* a-InGaZnO (In:Ga:Zn = 10:1:1), O atom (bonded to 4 In; 3.48 Å from the defect) at interstitial H (charge -1; as a hydroxyl; nearest metals In at 2.6 Å, In at 2.6 Å, In at 2.6 Å, In at 2.7 Å and In at 3.4 Å): r²SCAN (remark: not checked against measurements; a learned potential made the glass; it may ionize in a larger cell; metals trap two of the electrons, and in HSE06 such forms are almost never as stable as charge +1; without the cell's charged background, about 0.2 eV higher per unit of positive charge; with the core hole its sign may differ) initial-state O 1s binding-energy shift (relative to its element's mean in the defect-free film) -0.29 eV, initial-state O 1s binding-energy shift (relative to the same atom without the defect) -0.06 eV
* gas-phase dissociation ZnEt(OSiH3) → Zn(OSiH3) + C2H5: ωB97M-V//ωB97X-D3(BJ) (remark: not checked against measurements) bond dissociation energy at 0 K 3.02 eV
* amorphous InGaO_x (In/Ga = 1/2), In atom (bonded to 6 O; 2.55 Å from the defect) at interstitial H (charge +1; as a hydroxyl; nearest metals Ga at 2.3 Å, In at 2.5 Å, Ga at 2.7 Å, Ga at 2.8 Å and In at 3.1 Å): HSE06 on r²SCAN geometries (remark: such values missed their lab check, which had only other elements; a learned potential made the glass) quadrupole coupling C_Q of ¹¹⁵In 170 MHz
* isolated neutral Cl–Co diatomic system, b = 0 trajectory on the lowest electronic state found, as a function of relative translational energy: scalar-relativistic Hartree-Fock (remark: not checked against measurements) distance of closest approach (at 1 eV) 1.688 Å, distance of closest approach (at 3 eV) 1.614 Å, distance of closest approach (at 10 eV) 1.436 Å, distance of closest approach (at 30 eV) 1.189 Å, distance of closest approach (at 100 eV) 0.897 Å, distance of closest approach (at 300 eV) 0.690 Å
* O-site Cl dopant in low-density a-InGaZnO4 (5.53 g/cc), mean of the values at the individual sites: DD-PBE0 (remark: a learned potential made the glass; not checked against measurements; some of its traps are shallow in r2SCAN, and may ionise in a larger cell) transition level below conduction band (+1/-1) 0.07 eV
* α-Al2O3 (R-3c), interstitial Fe, charge +3, spin 1/2, about Ci symmetry, nucleus: O with 4 Al at 1.85 to 1.97 Å, 3.27 Å from the atom with the most spin, mean of 2 alike: r²SCAN on HSE06 geometries (remark: in a test radical the isotropic part was over 25% off the all-electron value) isotropic ¹⁷O hyperfine coupling a -1.39 MHz, axial ¹⁷O hyperfine coupling b (A∥ = a + 2b) -0.52 MHz
* an isolated pair of neutral Fe and Xe atoms, lowest electronic state found, relative to the separate atoms: scalar-relativistic LDA (remark: not checked against measurements) interaction energy (1.3 Å apart) 43.41 eV, interaction energy (1.4 Å apart) 28.28 eV, interaction energy (1.5 Å apart) 18.32 eV, interaction energy (1.6 Å apart) 11.78 eV, interaction energy (1.8 Å apart) 4.640 eV, interaction energy (2 Å apart) 1.765 eV
* monoclinic hafnium oxide, defect pair of the fluorine interstitial and the hydrogen interstitial, overall spin moment 1 μB when the defect charge is -1, 0 μB when it is -2, metastable arrangement when it is -2: HISS (remark: one charge is never the lowest (negative U); the pair isn't bound at some charges; one charge would lose its carrier to a band) mass-weighted displacement ΔQ between the charge states (-1/-2) 2.36 amu^½ Å, largest displacement of an atom between the charge states (-1/-2) 0.13 Å
* a free-standing (101) film of 6 cation layers cut from tetragonal (P42/nmc) HfO2, indexed on a 3.6 × 3.6 × 5.2 Å cell, bare, doped with 2 Sm for Hf and 1 O vacancy per 45 Å² cell, dopants in the outermost cation layer: r²SCAN on r²SCAN+rVV10 geometries (remark: not checked against measurements; the doped film is only metastable) solution energy (taking up bixbyite Sm2O3 and giving off monoclinic HfO2) -1.049 eV per Sm, change on doping in the vacuum-level step (face near the dopants minus far face) -0.22 eV
* bare Ru(0001) surface, (1,3-cyclohexadiene)(p-cymene)ruthenium adsorbed, lateral cell area 1.01 nm², under 10 Pa of gas: transition-state theory on optB88-vdW//r²SCAN+rVV10 (remark: not checked against measurements; crowded by its periodic images; the adsorbed molecule has a nearly broken bond) log10 of the equilibrium fractional coverage by the intact molecule, ignoring reactions (250 °C) 0.0
* freestanding (101)-oriented ZrO2 thin film 8 cation layers thick, cut from the ferroelectric orthorhombic Pca2_1 phase, polar c axis, 1 O²⁻ moved from the negative face to the positive face per 1×2 surface supercell of 74 Å²: r²SCAN on r²SCAN+rVV10 geometries (remark: not checked against measurements) surface energy (mean of both faces) 1.7 J/m², energy relative to the bulk monoclinic (P21/c) phase 547.6 meV per cation, energy of the crystal that it was cut from relative to the bulk monoclinic (P21/c) phase 50.0 meV per cation, energy change from the bare film (per pair of charges put on the faces, negative if favorable) -1.677 eV, vacuum level at the polarization's positive face minus that at its negative face 0.40 eV
* AlN(0001) surface with three F atoms per four surface Al atoms, surface Al atom (bonded to 3 N and F; 1.8 Å below the adsorbate-free surface's top heavy atom) beside intact adsorbed HfCl4, coverage = 1.00/nm2: PBEsol ΔSCF on r²SCAN+rVV10 geometries (remark: its lab check passed, but had no case like this; the slab has an unscreened polarization field; the slab's own field lowers the top's lines by roughly 0.55 eV against the substrate's; its calibration, in a metal, may not carry over; a bond of the surface opens) core-level Al 2p3/2 binding energy (from the vacuum level of the adsorbate-free surface, calibrated to one measured line) 80.66 eV
* sphalerite-structure Ga0.75Sc0.25N:B (16.7 at.% of cations), fully relaxed Ga28Sc12B8N48 supercell, one special quasi-random structure: r²SCAN+rVV10 effective coordination number of Ga 4.0, mean bond length of Ga 1.952 Å, effective coordination number of Sc 3.9, mean bond length of Sc 2.072 Å, effective coordination number of B 3.2, mean bond length of B 1.543 Å
* a-InGaZnO (In:Ga:Zn = 2:1:1), O atom (bonded to 3 In and 1 Zn at 1.97 to 2.26 Å), defect-free, melt-quenched sample 2: r²SCAN with semicore states (remark: such values missed their lab check; a learned potential made the glass) quadrupole coupling C_Q of ¹⁷O -1.31 MHz
* gas-phase reaction Ta(SiH3)F4 → Ta(SiH3)F3 + F: a collision-limit estimate on ωB97M-V//PBE0-D3(BJ) (remark: not checked against measurements) log10 of an upper bound on the high-pressure rate constant in s⁻¹ (200 °C) -45.0, log10 of an upper bound on the high-pressure rate constant in s⁻¹ (300 °C) -34.0, log10 of an upper bound on the high-pressure rate constant in s⁻¹ (400 °C) -26.3
* Cu2O(100) with 5.6 bridging OH per nm² (a model of copper's native oxide), reaction O-H* + Hf(NO3)4 → O-Hf(NO3)3* + HNO3, 1.43 nm² cell, gas at 10 Pa: transition-state theory on optB88-vdW//r²SCAN+rVV10 (remark: r2SCAN+rVV10 missed its lab check on sticking probabilities) Arrhenius activation energy of the reaction from the adsorbed state (250 °C) 0.38 eV, log10 of the rate constant of the reaction from the adsorbed state in s⁻¹ (250 °C) 9.6, log10 of the reverse rate constant in s⁻¹ (250 °C) 12.5, log10 of the reaction probability per collision (250 °C) 0.0
* the reaction MoH2Cp2(g) + 2 SiH4(g) → MoSi2(s) + 2 CpH(g) + 4 H2(g): ωB97M-V with measured sublimation enthalpies and rev-vdW-DF2's formation energy of the solid (remark: this method missed its lab check) reaction enthalpy at 298 K -2.10 eV
* gas-phase dissociation GeMe2⁺ → GeMe + CH3⁺: ωB97M-V//ωB97X-D3(BJ) (remark: not checked against measurements) dissociation energy at 0 K 4.63 eV
* a-InGaZnO (In:Ga:Zn = 5:1:3), Zn atom (neighbours O at 1.90, 1.93, 1.94 and 2.03 Å; nearest metal Zn at 2.90 Å; 2.32 Å from the defect) at interstitial H (charge +1; as a hydroxyl; nearest metals Zn at 2.3 Å, Zn at 2.6 Å, In at 2.6 Å, In at 2.6 Å and Ga at 2.8 Å): r²SCAN ΔSCF (remark: not checked against measurements; a learned potential made the glass; without the cell's charged background, about 0.2 eV higher per unit of positive charge) core-level Zn 2p binding-energy shift (relative to its element's mean in the defect-free film) -0.19 eV
* reaction Rh(cod)(Cp)* + O* → Rh(cod)* + cyclo[CH(O)CHCHCHCH]* on Rh(111) precovered with 7.6 O per nm², 1.57 nm² cell, cod: 1,5-cyclooctadiene: harmonic transition-state theory on rev-vdW-DF2 (remark: this method missed its lab check on clean surfaces' barriers; the layer rearranges into a higher form than its reference, and a lower one may exist; the barrier may be too high, as the path starts above the reactants' lowest state; the search may have missed a lower arrangement of the layer; the barrier may be too low, as DFT didn't follow the whole path; the path may rise further; only an estimate, as no saddle converged; may be too fast, as any rise to the separated fragments isn't counted) log10 of the forward rate constant in s⁻¹ (200 °C, per site at unit coverages) -6.5, log10 of the forward rate constant in s⁻¹ (300 °C, per site at unit coverages) -3.3, log10 of the forward rate constant in s⁻¹ (400 °C, per site at unit coverages) -1.1
* gaseous GeCl2(OH), name: dichloro(hydroxo)germanium: binary-encounter-Bethe (BEB) theory on Hartree-Fock orbitals with an ωB97M-V threshold (remark: not checked against measurements) total electron-impact ionization cross section at 70 eV 10.5 Å², total electron-impact ionization cross section at 100 eV 10.2 Å², total electron-impact ionization cross section at 200 eV 8.05 Å², total electron-impact ionization cross section at 500 eV 4.69 Å², total electron-impact ionization cross section at 1000 eV 2.83 Å²
* polar o-HfO2 with 18.8% of the cations replaced by Ti, fully relaxed Hf26Ti6O64 supercell, one special quasi-random structure: HSE06 (remark: not checked against measurements) theoretical band gap (counting any defect levels) 4.6 eV
* bare Cu(111) surface, reaction Ta(NMe2)5 → Ta(NMe2)4* + NMe2* (Ta(NMe2)5 = pentakis(dimethylamido)tantalum), surface cell area 0.88 nm²: optB88-vdW//r²SCAN+rVV10 (remark: r2SCAN+rVV10 missed its lab check on barriers; crowded by its periodic images) activation barrier (from the adsorbed state) 1.41 eV, transition-state energy (relative to the separated reactants) 0.07 eV
* Mo(CH2CHCHCH2)2(ads) → Mo(CH2CHCHCH2)(CH2CHCCH2)(ads) + H(ads) on the Mo(110) surface: RPBE//rev-vdW-DF2 (remark: this method puts whole depositions too far uphill) reaction energy (each species adsorbed separately) -0.23 eV